First-principles data

[ωB97X-D3(BJ)] gaseous MoO2F, name: fluorodioxomolybdenum: harmonic wavenumber of normal mode 1 of 6 in order of increasing frequency = 139 cm^-1, harmonic wavenumber of normal mode 2 of 6 in order of increasing frequency = 220 cm^-1, harmonic wavenumber of normal mode 3 of 6 in order of increasing frequency = 347 cm^-1, harmonic wavenumber of normal mode 4 of 6 in order of increasing frequency = 693 cm^-1, harmonic wavenumber of normal mode 5 of 6 in order of increasing frequency = 1038 cm^-1, harmonic wavenumber of normal mode 6 of 6 in order of increasing frequency = 1091 cm^-1
[DFT (LDA)] Mg-doped polar orthorhombic ZrO₂ (Pca2₁) with Mg on 3.12% of cation sites and charge-compensating vacancies on 1.56% of O sites, (111) thin film under -3% biaxial strain, one quasirandom Zr₃₁MgO₆₃ supercell (remark: not checked against measurements): a-axis lattice parameter = 5.139 Å, lattice constant b = 4.974 Å, lattice parameter c = 4.995 Å